{"formula": "monoclinic CsKLiSb", "sg": "P2_1/m, #11", "xc": "HSE06 hybrid DFT", "formation energy [eV per atom]": -0.5}